wet-etch step in which aqueous OH⁻ breaks the Si-Ge bond of the SiGe cluster model Si(GeH₃)(OH)F-GeH₃, 3 added explicit waters, c(etchant) = 1 mol/L, along the associative path | ωB97M-V/C-PCM//B3LYP-D4 (remark: this method missed its lab check; ωB97M-V's barriers for Ge and SiGe are far above those from measured etch rates) | free energy of activation ΔG_act (25 °C, max. rise from reactants or any prior minimum): 41.1 kJ/mol | lg(k/s⁻¹) per bond from Eyring theory at 25 °C and c(etchant) = 1 mol/L: 5.6
oxidation of the Si–Si bond in the silicon cluster model SiH(SiH₃)(OH)-SiH₃ by ClO⁻ in aqueous solution, 3 extra explicit waters, c(etchant) = 1 mol/L, oxidation in one step | ωB97M-V/C-PCM//B3LYP-D4 (remark: this method missed its lab check; only the oxidant's O transfer was searched, and its Cl transfer may be much faster) | free energy of activation ΔG_act (25 °C, max. rise from reactants or any prior minimum): 35.8 kJ/mol | lg(k/s⁻¹) per bond from Eyring theory at 25 °C and c(etchant) = 1 mol/L: 6.5